DFT results

| Compound | Space group | System | Method | Remark | Specific surface energy [J m⁻²] | experiment |
|---|---|---|---|---|---|---|
| ZrTiSi2 | Pmn21 | (010) surface, 6.7 Å film | PBE | doubtful: it includes the strain energy of another functional's geometry | 2.42 | - |
| (11-20) PbSb2O6-type calcium metaantimonate surface | P-31m, no. 162 | 7.9-Å-thick slab | revTPSS | doubtful: it includes the strain energy of another functional's geometry | 1.38 | - |
| (010) Hf5NbC6 surface | C2/m, no. 12 | 4.9-Å-thick slab | PW91 | doubtful: it includes the strain energy of another functional's geometry | 3.69 | - |
| (11-20) magnesium germanium nitride surface | P3m1, no. 156 | 8.0-Å-thick slab | PBEsol | - | 1.23 | - |
| WMo3 | C2/m | (100) surface, 8.9 Å film | PBEsol | - | 3.23 | - |
| (100) ordered PdGe0.5Si0.5 surface | Pmn21, no. 31 | 7.0-Å-thick slab | PBE | - | 1.14 | - |
| (11-20) SrMg2Bi2 surface | P-3m1, no. 164 | 9.6-Å-thick slab | PET-MAD-S 1.6+D3(BJ) (machine-learned potential) | - | 0.73 | - |
| (110) rock-salt scandium nitride surface | Fm-3m, no. 225 | 11.2-Å-thick slab | r2SCAN | doubtful: it includes the strain energy of another functional's geometry | 3.02 | - |
| LaCuSb2 | P4/nmm | (100) surface, 4.4 Å film | PET-OMAD-S (machine-learned potential) | - | 0.74 | - |
| (0001) alpha-quartz silica surface | - | 9.2-Å-thick slab | CHGNet 0.3.0 (machine-learned potential) | - | 2.15 | SiO2 (quartz, P3121): mean surface energy 0.78 J/m² (powder) |
| HfZrSi2 | P21/m | (010) surface, 7.6 Å film | PET-OMat-S (machine-learned potential) | - | 1.82 | - |
| (11-20) K4ZnP2 surface | R-3m, no. 166 | 8.5-Å-thick slab | MACE-MPA-0 (machine-learned potential) | - | 0.31 | - |
| NbWSi4 | Cmmm | (100) surface, 4.6 Å film | PET-OMat-S (machine-learned potential) | - | 1.82 | - |
| (110) cadmium telluride surface | - | 4.5-Å-thick slab | PBEsol | doubtful: it includes the strain energy of another functional's geometry | 0.24 | - |
| CdHgS2 | R3m | (11-20) surface, 10.5 Å film | r2SCAN+SOC | doubtful: it includes the strain energy of another functional's geometry | 0.35 | - |
| (10-10) MnPtTe2 surface | P-3m1, no. 164 | 14.8-Å-thick slab | MACE-MPA-0 (machine-learned potential) | - | 0.22 | - |
| (010) ordered AlP0.25As0.5Sb0.25 surface | Cm, no. 8 | 8.1-Å-thick slab | optB88-vdW | - | 0.81 | - |
| (001) AgCu2Sn surface | Cmcm, no. 63 | 4.4-Å-thick slab | PBEsol | - | 0.98 | - |
| (11-20) CaCd2As2 surface | P-3m1, no. 164 | 4.4-Å-thick slab | WC | doubtful: it includes the strain energy of another functional's geometry | 0.73 | - |
| (110) α-tungsten monoboride surface | - | 5.5-Å-thick slab | PET-OMat-S (machine-learned potential) | - | 2.57 | - |
| (100) rutile vanadium dioxide surface | - | 4.5-Å-thick slab | PBE | doubtful: it includes the strain energy of another functional's geometry | 0.69 | - |
| (110) B1 rubidium hydride surface | - | 10.5-Å-thick slab | PBE+D3(BJ) | doubtful: it includes the strain energy of another functional's geometry | 0.35 | - |
| (001) orthorhombic nickel monosilicide surface | Pnma, no. 62 | 5.6-Å-thick slab | PBEsol | doubtful: it includes the strain energy of another functional's geometry | 2.09 | - |
| (001) rock-salt zirconium nitride surface | Fm-3m, no. 225 | 11.5-Å-thick slab | PBEsol | doubtful: it includes the strain energy of another functional's geometry | 1.65 | - |